[r²SCAN+DMFT at 600 K] perovskite GdNiO₃ [Pnma]: magnetic-ion contribution to the states at the poorer edge of that gap = 0.00 %
[PBEsol+DMFT at 600 K] K1 Mn1 O4 P1 [P-1]: magnetic-ion contribution to the states at the poorer edge of that gap = 0.00 %